We ran DFT-r2SCAN on BeSe in F-43m (in tension along [111], other stresses relaxed) and found that its stiffness of the softest long-wavelength acoustic wave (at 12.5% tensile strain) is -0.7 GPa.
We ran DFT-r2SCAN on HfO2 in Pca21, no. 29 (polar orthorhombic cell, lattice parameters b < c < a, [001] uniaxial tension, remaining stresses fully relaxed) and found that its stiffness of the softest long-wavelength acoustic wave (at 8.8% tensile strain) is 27.9 GPa.
When Si3N4 in P31c (α-Si3N4-type structure, in shear on (0001) along [-12-10], other stresses relaxed) is calculated with DFT-r2SCAN (remark: the indices depend on the axes' setting, which may be turned 180° about c from the usual one), the stiffness of the softest long-wavelength acoustic wave (at 29.8% shear strain) is 3.0 GPa.
We ran DFT-r2SCAN on WC in P-6m2, no. 187 (WC-type phase, biaxial tension in (11-20), ε_xx = ε_yy, σ_zz = 0, z normal to the plane) (remark: past the first instability in r2SCAN) and found that its stiffness of the softest long-wavelength acoustic wave (at 12% biaxial strain) is -405.4 GPa.
We ran DFT-r2SCAN on TaC in Fm-3m (in tension along [111], other stresses relaxed) and found that its stiffness of the softest long-wavelength acoustic wave (at 10% tensile strain) is 133.8 GPa.
We ran DFT-r2SCAN on ZrO2 in Pca21, no. 29 (polar orthorhombic cell, lattice parameters b < c < a, [010] uniaxial tension, remaining stresses fully relaxed) and found that its stiffness of the softest long-wavelength acoustic wave (at 12.5% tensile strain) is 8.3 GPa.
When InAs in F-43m, no. 216 (under (111)[1-10] shear, all other stress components relaxed) is calculated with DFT-r2SCAN, the stiffness of the softest long-wavelength acoustic wave (at 28% shear strain) is 3.1 GPa.
When ZrN in Fm-3m, no. 225 (uniaxial tension along [111] superimposed on a constant hydrostatic pressure of 4 GPa, other stress components relaxed, stress and strain relative to the hydrostatic state) is calculated with DFT-r2SCAN, the stiffness of the softest long-wavelength acoustic wave (at 15% tensile strain) is 69.8 GPa and the stiffness of the softest long-wavelength acoustic wave (at 20% tensile strain) is 17.7 GPa.